* freestanding ZrO₂ membrane with (1̄11) faces and 6 cation layers, derived from the monoclinic P21/c polymorph, bare, doped with 1 Hf for Zr per 44 Å² cell, dopants in the second cation layer: r2SCAN on r2SCAN+rVV10 geometries (remark: the same calculation in r2SCAN+rVV10 missed its lab check) segregation energy from the film's middle (negative if favorable) -0.001 eV per Hf